Simulation summary

With r²SCAN+rVV10, we obtain for the band of the Mo-C stretch of CH2 bonded to C and Mo (one mode per cell) at the reacting site after the step O-MoCl4* + BEt3 → O-MoEtCl3* + BEt2Cl (earlier: MoCl5 binds at O-H and loses Cl as HCl) on α-cristobalite SiO2(101) surface with 4.9 single silanol groups per nm² (computational cell 1.6 nm² in area) (remark: such values missed their lab check in r2SCAN+rVV10; the product may have lower forms) a harmonic wavenumber of 521 1/cm and a harmonic wavenumber ν̃ of the deuterated analogue (D instead of H) of 473 1/cm.